Computed values

With SCAN, we obtain for Li1 Se6 Ti3 [P-3m1] (+1.2% biaxial strain in the (0001) plane) a theoretical E_g of 0.0 eV.